First-principles data

compound	space group	system	theory	remark	result
Al2Ga3N2Sb3	Cm, monoclinic	-	PET-OMat-S (machine-learned potential)	-	cell volume per atom 20.7 Å³/atom
O4TiW	Pmc21, orthorhombic	-	PBEsol	without LO-TO splitting	maximum zone-center phonon frequency (no LO-TO splitting) 828 1/cm
Pb2Pd	I4/mcm, tetragonal	-	PBEsol	-	formation energy per atom -0.22 eV per atom
Ta2Co3Cu3	Cm	(010) surface, 7.2 Å film	EAM (force field)	-	surface energy γ 2.04 J/m2
Hf2IrO8W	Cmm2, orthorhombic	-	r2SCAN	-	mean density of states in a window of roughly ±0.4 eV centred on EF 0.176 states/eV per atom
Mg7In2	P-31m	neutral H interstitial, 27-atom cell, In-rich	MACE-MPA-0 (machine-learned potential)	-	formation enthalpy -0.15 eV
TiPtAl5	P4/mmm	-	r2SCAN	-	a-axis length 4.165 Å; c-axis lattice parameter 6.588 Å; theoretical density 5.490 g/cm^3; mean nearest-neighbour distance 2.602 Å; mean nearest-neighbour (NN) distance of platinum for a coordination number of 8 2.525 Å
NaHF2	Pnnm	(001) surface, 8.6 Å film	HSE06	-	surface energy γ 0.30 J/m2
YSc2CuAl3Ge2	Amm2	(010) surface, 17.7 Å film	vdW-DF	-	work function φ 3.11 eV
Cu4Pt3	C2/m, monoclinic	-	EAM (force field)	without LO-TO splitting	maximum zone-center phonon frequency (no LO-TO splitting) 241 1/cm
LaCo2	Fd-3m	-	WC	-	mean density of states in a window of roughly ±0.4 eV centred on EF 1.328 states/eV per atom; spin polarization near EF -38.58 %; maximum site-projected spin moment 0.444 μ_B
Cl2MoO2	-	oxygen-site fluorine (site 2 of 2) in a sheet, site fraction 1/8	r2SCAN	-	E_vac − E_CBM 6.11 eV